ordered GaAs0.8Sb0.2 in R3m by SevenNet-0 (machine-learned potential) => bulk modulus B 52 GPa
ZnLa2O2 in I4/mmm by DFT-HSE06 => bulk modulus B 58 GPa